formula	system	functional	remark	result
gaseous Si(vinyl)F2	name: difluoro(vinyl)silicon	B2GP-PLYP-D3(BJ)//ωB97X-D3(BJ)	not checked against measurements	vertical ionization energy 8.75 eV; adiabatic ionization energy 7.41 eV; vertical electron affinity 0.99 eV; adiabatic electron affinity 1.68 eV; anion vertical detachment energy 2.37 eV
gaseous SnF4(OH2)	name: aquatetrafluorotin	ωB97M-V//ωB97X-D3(BJ)	not checked against measurements; probably too low, as the hole spreads too widely	vertical ionization energy 14.07 eV
gaseous GeH3(OiPr)	name: isopropoxygermane	PBE0-D3(BJ)//ωB97X-D3(BJ)	not checked against measurements	vertical ionization energy 9.57 eV; adiabatic ionization energy 9.05 eV
gaseous InCl2(dmp)	name: dichloro(3-dimethylaminopropyl)indium	PBE0-D3(BJ)//ωB97X-D3(BJ)	not checked against measurements	vertical ionization energy 9.02 eV; adiabatic ionization energy 8.22 eV; adiabatic electron affinity 0.70 eV; anion vertical detachment energy 2.21 eV
gaseous AsO	name: arsenic monoxide	PBE0-D3(BJ)//ωB97X-D3(BJ)	not checked against measurements	vertical ionization energy 8.57 eV; adiabatic ionization energy 8.49 eV; vertical electron affinity 1.30 eV; adiabatic electron affinity 1.42 eV; anion vertical detachment energy 1.50 eV
gaseous BCl2Br	name: bromodichloroborane	PBE0-D3(BJ)//ωB97X-D3(BJ)	-	vertical ionization energy 10.79 eV; adiabatic ionization energy 10.66 eV
gaseous WCl5(OH)	name: pentachloro(hydroxo)tungsten	ωB97M-V//ωB97X-D3(BJ)	not checked against measurements	vertical ionization energy 11.04 eV; adiabatic ionization energy 9.90 eV
gaseous In(O2CH)2	name: bis(formato)indium	ωB97M-V//ωB97X-D3(BJ)	not checked against measurements	vertical ionization energy 8.65 eV; adiabatic ionization energy 7.45 eV; vertical electron affinity 2.04 eV; adiabatic electron affinity 2.86 eV; anion vertical detachment energy 3.61 eV
gaseous CHFClBr	name: bromochlorofluoromethane	B2GP-PLYP-D3(BJ)//ωB97X-D3(BJ)	-	vertical ionization energy 11.06 eV; adiabatic ionization energy 10.69 eV
gaseous SnF3Cl	name: chlorotrifluorotin	CCSD(T)//ωB97X-D3(BJ)	not checked against measurements	vertical ionization energy 13.29 eV; adiabatic ionization energy 12.49 eV; vertical electron affinity 1.31 eV; adiabatic electron affinity 2.39 eV; anion vertical detachment energy 3.87 eV
gaseous CoMe(CO)4	name: tetracarbonyl(methyl)cobalt	B2GP-PLYP-D3(BJ)//ωB97X-D3(BJ)	not checked against measurements; the double hybrid and the other functionals disagree; spin-contaminated	vertical ionization energy 9.65 eV; adiabatic ionization energy 9.15 eV; adiabatic electron affinity (the anion is rearranged) -0.50 eV
gaseous Mo(C6H6)2	name: bis(benzene)molybdenum	B2GP-PLYP-D3(BJ)//ωB97X-D3(BJ)	not checked against measurements	vertical ionization energy 5.48 eV; adiabatic ionization energy 5.51 eV